Computed values

free-standing (010) slab of polar orthorhombic (Pca21) HfO₂ with 4 cation layers, polarization along c, fluorine substituted for oxygen 2:1 on both surfaces, 2 O replaced per surface per 26 Å² cell | r2SCAN+rVV10 (remark: not checked against measurements; it may have no barrier to the lower form; only metastable) | surface stress f along the 5.04 Å cell axis (f > 0 for tension) -0.05 N/m | surface stress perpendicular to the 5.04 Å cell edge (tensile positive) 1.22 N/m | shear surface stress abs(f12) (axis 1 along the 5.04 Å lattice vector) 0.96 N/m